Calculated properties

[G0W0@ωB97X-D3(BJ)//ωB97X-D3(BJ)] gaseous Ti(NCO)(NMe2)3, name: tris(dimethylamido)(isocyanato)titanium (remark: not checked against measurements): E_B of occupied level 7 (numbered from the HOMO, degenerate levels grouped) = 14.6 eV, E_B of occupied level 8 (numbered from the HOMO, degenerate levels grouped) = 14.8 eV, E_B of occupied level 9 (numbered from the HOMO, degenerate levels grouped) = 15.0 eV, E_B of occupied level 10 (numbered from the HOMO, degenerate levels grouped) = 15.4 eV, E_B of occupied level 11 (numbered from the HOMO, degenerate levels grouped) = 15.7 eV, E_B of occupied level 12 (numbered from the HOMO, degenerate levels grouped) = 16.1 eV
[G0W0@ωB97X-D3(BJ)//ωB97X-D3(BJ)] gaseous TiCl(OH)2, name: chlorodihydroxotitanium (remark: not checked against measurements): E_B of occupied level 7 (numbered from the HOMO, degenerate levels grouped) = 12.9 eV, E_B of occupied level 8 (numbered from the HOMO, degenerate levels grouped) = 17.1 eV, E_B of occupied level 9 (numbered from the HOMO, degenerate levels grouped) = 17.6 eV, E_B of occupied level 10 (numbered from the HOMO, degenerate levels grouped) = 23.8 eV, E_B of occupied level 11 (numbered from the HOMO, degenerate levels grouped) = 30.6 eV
[G0W0@ωB97X-D3(BJ)//ωB97X-D3(BJ)] gaseous GaCl2(AsH3), name: (arsine)dichlorogallium (remark: not checked against measurements): E_B of occupied level 7 (numbered from the HOMO, degenerate levels grouped) = 12.3 eV, E_B of occupied level 8 (numbered from the HOMO, degenerate levels grouped) = 12.5 eV, E_B of occupied level 9 (numbered from the HOMO, degenerate levels grouped) = 14.7 eV, E_B of occupied level 10 (numbered from the HOMO, degenerate levels grouped) = 14.8 eV, E_B of occupied level 11 (numbered from the HOMO, degenerate levels grouped) = 15.2 eV, E_B of occupied level 12 (numbered from the HOMO, degenerate levels grouped) = 22.2 eV
[G0W0@ωB97X-D3(BJ)//ωB97X-D3(BJ)] gaseous NO, name: nitric oxide (remark: not checked against measurements): E_B of occupied level 7 (numbered from the HOMO, degenerate levels grouped) = 22.0 eV, E_B of occupied level 8 (numbered from the HOMO, degenerate levels grouped) = 23.2 eV, E_B of occupied level 9 (numbered from the HOMO, degenerate levels grouped) = 37.7 eV
[G0W0@ωB97X-D3(BJ)//ωB97X-D3(BJ)] gaseous GeEt3Cl, name: chlorotriethylgermane: E_B of occupied level 7 (numbered from the HOMO, degenerate levels grouped) = 13.9 eV, E_B of occupied level 8 (numbered from the HOMO, degenerate levels grouped) = 14.9 eV, E_B of occupied level 9 (numbered from the HOMO, degenerate levels grouped) = 15.5 eV, E_B of occupied level 10 (numbered from the HOMO, degenerate levels grouped) = 16.6 eV
[G0W0@ωB97X-D3(BJ)//ωB97X-D3(BJ)] gaseous SiBr(OMe)2, name: bromodimethoxosilicon (remark: not checked against measurements): E_B of occupied level 7 (numbered from the HOMO, degenerate levels grouped) = 12.4 eV, E_B of occupied level 8 (numbered from the HOMO, degenerate levels grouped) = 12.8 eV, E_B of occupied level 9 (numbered from the HOMO, degenerate levels grouped) = 13.9 eV, E_B of occupied level 10 (numbered from the HOMO, degenerate levels grouped) = 14.3 eV, E_B of occupied level 11 (numbered from the HOMO, degenerate levels grouped) = 15.4 eV, E_B of occupied level 12 (numbered from the HOMO, degenerate levels grouped) = 16.1 eV
[G0W0@ωB97X-D3(BJ)//ωB97X-D3(BJ)] gaseous Se(NH2)(OtBu), name: amido(tert-butoxo)selenium: E_B of occupied level 7 (numbered from the HOMO, degenerate levels grouped) = 13.2 eV, E_B of occupied level 8 (numbered from the HOMO, degenerate levels grouped) = 13.8 eV, E_B of occupied level 9 (numbered from the HOMO, degenerate levels grouped) = 14.3 eV, E_B of occupied level 10 (numbered from the HOMO, degenerate levels grouped) = 14.6 eV, E_B of occupied level 11 (numbered from the HOMO, degenerate levels grouped) = 15.6 eV, E_B of occupied level 12 (numbered from the HOMO, degenerate levels grouped) = 16.1 eV
[G0W0@ωB97X-D3(BJ)//ωB97X-D3(BJ)] gaseous Nb(NtBu)H, name: (tert-butylimido)hydridoniobium (remark: not checked against measurements): E_B of occupied level 7 (numbered from the HOMO, degenerate levels grouped) = 12.0 eV, E_B of occupied level 8 (numbered from the HOMO, degenerate levels grouped) = 12.1 eV, E_B of occupied level 9 (numbered from the HOMO, degenerate levels grouped) = 13.0 eV, E_B of occupied level 10 (numbered from the HOMO, degenerate levels grouped) = 13.7 eV, E_B of occupied level 11 (numbered from the HOMO, degenerate levels grouped) = 15.0 eV, E_B of occupied level 12 (numbered from the HOMO, degenerate levels grouped) = 15.1 eV